compound, case, functional, remark, result
zinc at the Σ5 (310)[001] symmetric tilt grain boundary in fcc iridium, "most compressed Ir substitutional site, solute coverage 1/0.94 nm⁻²", r2SCAN, this method missed its lab check, "ΔE_seg (bulk Ir substitutional reference, negative = exothermic segregation) 0.04 eV"
P21/c monoclinic phase of HfO2 with Ba dopants on 3.12% of cation sites and Nb co-dopants on 6.25%, "fully relaxed Hf29Nb2BaO64 supercell, one special quasi-random structure", r2SCAN+rVV10, not checked against measurements, "energy difference from the polar Pca2_1 phase, E − E(Pca2_1) -35.3 meV per formula unit"